Computed values

Ca0.5Sr0.5Rh2Ge2 [I4/mmm], random alloy
functional: DFT (r2SCAN)
E_mix: 4.4 meV/atom
regular-solution interaction parameter: 0.087 eV per shared site
mass density: 7.47 g/cm3
volume expansion relative to Vegard's rule: -0.2 %

(01-12) rhombohedral MgCN2 surface [R-3m], top layer N, then MgC, from the bulk band edges
functional: hybrid DFT (HSE06)
ionization potential (IP): 6.15 eV

zinc-blende AlAs [F-43m]
functional: DFT (r2SCAN)
nearest-neighbour bond length d(Al–As): 2.46 Å

ordered ferroelectric ZrHfO4 [Pc], diffusion of interstitial palladium, doubly positive
functional: DFT (r2SCAN)
barrier to migration in the [1 0 0] direction: 2.02 eV
upper limit of the migration energy within the (0 1 0) plane: 2.07 eV
upper-bound migration barrier for 3D percolation: 3.72 eV

orthorhombic CsAs2Se3 [Pnma], fluorine replacing selenium, site 8d at 0.12 0.51 0.34, in the growth that favours it most
functional: r2SCAN+rVV10 with HSE06 band edges
defect formation energy ΔH_D,q (q = +1, E_F = E_V): -0.09 eV
defect formation energy ΔH_D,q (q = 0, E_F = E_V): 1.21 eV
defect formation energy ΔH_D,q (q = -1, E_F = E_V): 2.82 eV

GaP, diffusion of interstitial platinum, net charge 0
functional: DFT (r2SCAN)
E_m (3D): 0.79 eV

trigonal ZnMg2P2 [P3m1], europium replacing zinc
functional: r2SCAN with HSE06 band edges
number of unpaired electrons (q = +1): 6
number of unpaired electrons (q = 0): 7

(0 0 1) monoclinic AlZn3Sr3 surface [C2/m], top layer SrZn, then SrZn and Sr
functional: DFT (r2SCAN)
average surface stress (f_xx + f_yy)/2 (positive in tension): 0.2 N/m